DFT results

r2SCAN predicts that the bound vacancy–phosphorus pair in Cu (No. 225) (phosphorus with 12 Cu in its first coordination shell) has a d_min(P-Cu) of 2.53 Å and a distance from P to the nearest ideal Cu lattice site (vacant) of 0.00 Å.